r²SCAN run on O vacancy with added F near the amorphous HfO₂/amorphous InGa₃Zn₂O₈ interface, 1.0 Å into the amorphous HfO2 from interface 1 (remark: one site in one model; shallow levels aren't counted; includes a wider rearrangement of the stack) finished: charge state stable throughout the band gap of amorphous InGa₃Zn₂O₈ = 1 e
HSE run on an O vacancy near the interface of amorphous Al2O3 on amorphous InGa3Zn2O8, 5.2 Å into the amorphous Al2O3 from interface 1, at a site bonded to 4 Al (remark: one site in one model; shallow levels aren't counted; a lower structure may be missing) finished: charge state stable throughout the band gap of amorphous InGa₃Zn₂O₈ = 2 e